Simulation summary

We ran PBEsol on the band of the antisymmetric deformation of CH3 bonded to N (2 modes per cell) at the reacting site after the step (O)2Hf(NEtMe)2* + H2O → (O)2Hf(NEtMe)(OH)* + HNEtMe (earlier: Hf(NEtMe)4 binds at O-H and loses NEtMe as HNEtMe, then the grafted group loses NEtMe as HNEtMe to another O-H) on amorphous SiO<sub>2</sub> with a surface OH density of 4.1 nm⁻² (1.5 nm² cell) (remark: not checked against measurements; one small patch, and a learned potential made the glass; the product may have lower forms) and found that its infrared intensity (per cell, field normal to the surface) is 4.1 km/mol.
We ran rev-vdW-DF2 on the band of the antisymmetric deformation of CH3 bonded to N (mixed with the antisymmetric deformation of CH3 bonded to C; scissor of CH2 bonded to C and N; the higher in wavenumber of 2 such; 4 modes per cell) at the reacting site after the step Ge-H* + Hf(NEtMe)4 → Ge-Hf(NEtMe)3* + HNEtMe on H/Ge(100)-(2×1) at 1 ML coverage (one H on each dimerized Ge) (1.3 nm² cell) (remark: not checked against measurements; the product may have lower forms) and found that its infrared intensity (per cell, field normal to the surface) is 3.0 km/mol.
We ran PBEsol on the band of the Si-N stretch of NH bonded to Hf and Si (one mode per cell) at the reacting site before the step N-Hf(NH2)(NEtMe)2* + NH3 → N-Hf(NH2)2(NEtMe)* + HNEtMe (earlier: Hf(NEtMe)4 binds at N-H and loses NEtMe as HNEtMe, then NH3 replaces the grafted group's NEtMe with NH2, releasing HNEtMe) on β-Si<sub>3</sub>N<sub>4</sub>(0001) surface terminated with 6.0 NH<sub>2</sub> and 6.0 NH per nm² (1.5 nm² cell) (remark: not checked against measurements) and found that its infrared intensity (per cell, field normal to the surface) is 59 km/mol.
When the band of the symmetric Mo-O stretch of O bonded to Mo (one mode per cell) at the reacting site after the step O-H* + MoO2Cl2 → O-MoO2Cl* + HCl on OH-modified Si(111) with one Si–OH bond at every surface Si atom (1.2 nm² cell) is calculated with PBEsol (remark: not checked against measurements; an idealized termination; the product may have lower forms; rough, from few k-points), the infrared intensity (per cell, summed over both in-plane directions) is 120 km/mol.
When the band of the umbrella of CH3 bonded to N (one mode per cell) at the reacting site after the step NMe2* → MeN=CH2* + H* (earlier: NMe2 is adsorbed alone) on bare molybdenum (110) substrate (1.1 nm² cell) is calculated with PBEsol (remark: not checked against measurements; the product may have lower forms), the infrared intensity (per cell, field normal to the surface) is 1.1 km/mol.
We ran rev-vdW-DF2 on the band of the skeletal bend at C bonded to O and Ru (mixed with the skeletal bend at Ru bonded to C and 9 Ru; 4 modes per cell) at the reacting site after the step W(CO)5* → W(CO)4* + CO* (earlier: W(CO)6 dissociates at its bond to CO) on bare ruthenium (0001) substrate (1.0 nm² cell) (remark: not checked against measurements; the product may have lower forms) and found that its infrared intensity (per cell, field normal to the surface) is 1.3 km/mol.
We ran r2SCAN+rVV10 on the band of the Ti-Cl stretch of Cl bonded to Ti (mixed with the antisymmetric Hf-O stretch of O bonded to three Hf and Ti; antisymmetric Hf-O stretch of OH bonded to two Hf; one mode per cell) at the reacting site after the step O-H* + TiCl4 → O-TiCl3* + HCl on hydroxylated monoclinic HfO2(-111), with 2.3 terminal OH and 2.3 bridging OH per nm² (1.3 nm² cell) (remark: not checked against measurements; the product may have lower forms; less sure, as it couples to atoms that were held) and found that its infrared intensity (per cell, field normal to the surface) is 36 km/mol.
We ran rev-vdW-DF2 on the band of the skeletal bend at N bonded to two C and Ga (mixed with the Ga-N stretch of N bonded to two C and Ga; skeletal bend at Ga bonded to four N; one mode per cell) at the reacting site after the step SiMe3(NMe2) → SiMe3* + NMe2* on clean GaN(10-10) slab (1.0 nm² cell) (remark: not checked against measurements; the product may have lower forms) and found that its infrared intensity (per cell, field normal to the surface) is 2.7 km/mol.
When the band of the bend of CH bonded to two C and Ru (mixed with the skeletal bend at CH bonded to two C and Ru; the 5th highest in wavenumber of 7 such; 3 modes per cell) at the reacting site after the step Ru(chd)(CO)3 → Ru(chd)(CO)2* + CO (chd = 1,3-cyclohexadiene) on α-Al<sub>2</sub>O<sub>3</sub>(0001) (hydroxylated, bridging OH: 15.3 nm⁻²) (1.4 nm² cell) is calculated with rev-vdW-DF2 (remark: not checked against measurements; the product may have lower forms), the infrared intensity (per cell, field normal to the surface) is 1.6 km/mol.
When the band of the scissor of NH2 bonded to Al and Hf (one mode per cell) at the reacting site before the step N-H* + N-Hf(NH2)3* → (N)2Hf(NH2)2* + NH3 (earlier: HfCl4 binds at N-H and loses Cl as HCl, then NH3 replaces the grafted group's Cl with NH2, releasing HCl (three times)) on (10-10) surface of AlN with one NH<sub>2</sub> group bonded to each outermost aluminum and one hydrogen atom to each outermost nitrogen (0.9 nm² cell) is calculated with rev-vdW-DF2 (remark: not checked against measurements), the infrared intensity (per cell, field normal to the surface) is 0.1 km/mol.
When the band of the rock of CH3 bonded to Sn (the lower in wavenumber of 2 such; 2 modes per cell) at the reacting site after the step O-SnMe3* + H2O → O-SnMe2(OH)* + CH4 (earlier: SnMe4 binds at O-H and loses Me as CH4) on amorphous InGaZnO4 with 6.9 OH per nm² (1.2 nm² cell) is calculated with PBEsol (remark: not checked against measurements; one small patch, and a learned potential made the glass; another conformer than in r2SCAN+rVV10; the product may have lower forms; rough, from few k-points), the infrared intensity (per cell, summed over both in-plane directions) is 67 km/mol.